Calculated properties

We ran DFT (PBEsol) on a (001) film of NiH (about 11 Å thick, with Co for the outermost Ni) and found that its WF is 4.93 eV.
When a (010) film of ordered W$_{0.5}$Mo$_{0.5}$Si$_{2}$ (about 8 Å thick ({001} on the underlying tetragonal axes)) is calculated with DFT (PBE), the WF is 4.43 eV.
When a (010) slab of HfZrTiN$_{3}$ (Imm2, #44) (6.7 Å film) is calculated with DFT (PBEsol), the WF is 2.48 eV.
We ran optB88-vdW on a (001) slab of ordered Zr$_{0.2}$Ti$_{0.8}$N (Immm, #71) (15.2 Å film) and found that its WF is 3.37 eV.
We ran DFT (PBEsol) on a (010) slab of W$_{2}$MoGe$_{2}$Si$_{4}$ (C2/m, #12) (6.9 Å film) and found that its WF is 4.38 eV.
We ran WC on a substitutional I impurity at the Te site (3-fold site) in a sheet of GeIn$_{2}$Te$_{4}$ (1 in 16) (remark: doubtful) and found that its WF is 4.97 eV.
When the (110) surface of half-Heusler TaFeSb (F-43m) (10.5 Å film) is calculated with WC (remark: doubtful), the WF is 4.03 eV.
When the (11-20) surface of SrPtAs (P63/mmc) (8.6 Å film) is calculated with PW91, the WF is 3.69 eV.
We ran DFT (PBE) on a neutral In-on-Se antisite in a sheet of In2SeS (36-atom cell) (remark: doubtful) and found that its WF is 5.27 eV.
We ran DFT (PBE) on a (010) slab of marcasite-type FeP$_{2}$ (8.5 Å film) (remark: doubtful) and found that its WF is 5.20 eV.
We ran DFT-LDA on a (100) slab of HfMoN$_{2}$ (Pnnm, #58) (7.5 Å film) and found that its WF is 4.08 eV.
We ran r2SCAN meta-GGA on a (010) slab of Ni$_{2}$Cu$_{3}$Al$_{5}$ (Cm, #8) (8.0 Å film) and found that its WF is 4.81 eV.
When a (001) slab of Ta$_{2}$NbSi$_{6}$ (C222, #21) (19.8 Å film) is calculated with DFT (PBEsol), the WF is 4.29 eV.
We ran HSE06 hybrid DFT on the neutral Se vacancy in a sheet of ordered SnSe$_{0.5}$S$_{1.5}$ (36-atom cell) (remark: doubtful: the cell's symmetry or starting geometry may have kept it from a lower structure) and found that its WF is 5.10 eV.
We ran DFT (PBEsol) on a (100) slab of PtNiAl$_{2}$ (P2$_{1}$, #4) (4.7 Å film) and found that its WF is 4.71 eV.
When a (111) slab of L12 TaCo$_{3}$ (Pm$\bar{3}$m, #221) (6.2 Å film) is calculated with DFT (PBE), the WF is 4.96 eV.
We ran DFT (PBE) on the (010) surface of TiNbO4 (Cmmm) (10.2 Å film) and found that its WF is 4.25 eV.
When a (001) film of AlAs (about 8 Å thick) is calculated with optB88-vdW, the WF is 5.06 eV.
When the (001) surface of ScB12 (Fm-3m) (7.4 Å film) is calculated with DFT (PBEsol), the WF is 5.28 eV.
When the (100) surface of TiSi (Cmmm) (14.5 Å film) is calculated with DFT (PBE), the WF is 3.85 eV.
We ran DFT (PBE) on the (001) surface of CoPtSi2 (P21) (14.1 Å film) and found that its WF is 5.07 eV.
When a (110) film of Au (about 9 Å thick, with Ag for the outermost Au) is calculated with rSCAN, the WF is 4.29 eV.
When the (101) surface of Zr2Ga (I4/mcm) (6.3 Å film) is calculated with r2SCAN meta-GGA, the WF is 3.62 eV.
We ran PBE+D3(BJ) on a sheet of SnSeTe (P3m1, #156) (1 layer) (remark: doubtful) and found that its WF is 4.90 eV.